a-InGaZnO4 (low density, 4.75 g/cc), O atom (bonded to 2 In and 2 Zn; 3.68 Å from the defect) at an O vacancy holding one H (charge +1; as H on metal; the missing O was bonded to 2 In, 1 Ga and 1 Zn; nearest metals Zn at 2.1 Å, Ga at 2.2 Å, In at 2.6 Å, In at 2.7 Å and Ga at 3.3 Å) | r2SCAN (remark: not checked against measurements; a learned potential made the glass; without the cell's charged background, about 0.2 eV higher per unit of positive charge; with the core hole its sign may differ) | ΔEB(O 1s, initial state) with respect to the pristine-film O average -0.07 eV | O 1s binding energy shift without final-state effects, relative to the same atom in the absence of the defect 0.12 eV